First-principles data

Within DD-PBE0 on HSE06 geometries, interstitial N next to interstitial O in 4H-SiC [P63mc] (4H polytype, charge 0, spin 1/2, about Cs symmetry, nucleus: C with 4 Si at 1.84 to 1.91 Å, 2.67 Å from the atom with the most spin, mean of 2 alike) (remark: this charge is never the stable one) is found to have an A_iso(¹³C) of 12.6 MHz, a dipolar ¹³C hyperfine coupling constant T (A∥ = a_iso + 2T) of 2.23 MHz and a N↑ − N↓ in the atom's Voronoi cell of 0.019 electrons.
Within r²SCAN on HSE06 geometries, interstitial C next to interstitial H in C [Fd-3m] (charge 0, spin 1/2, about Cs symmetry, nucleus: C with 4 C at 1.41 to 1.58 Å, 1.41 Å from the atom with the most spin) (remark: in a test radical the isotropic part was over 25% off the all-electron value) is found to have an A_iso(¹³C) of -27.0 MHz and a dipolar ¹³C hyperfine coupling constant T (A∥ = a_iso + 2T) of -1.35 MHz.